Compound; Space group; Case; Method; Remark; Isotropic hyperfine coupling constant of ¹⁷⁷Hf [MHz]; ¹⁷⁷Hf anisotropic hyperfine parameter b (A∥ = a + 2b) [MHz]
monoclinic HfO2; P21/c; N on O's site next to Zr on Hf's site, charge +2, spin 1/2, on the O site with 3 Hf at a mean 2.08 Å, about C1 symmetry, nucleus: Hf with 6 O at 2.05 to 2.23 Å and 1 N at 2.24 Å, 2.24 Å from the atom with the most spin; r2SCAN on HSE06 geometries; the isotropic part lacks core polarization; -17.3; -0.85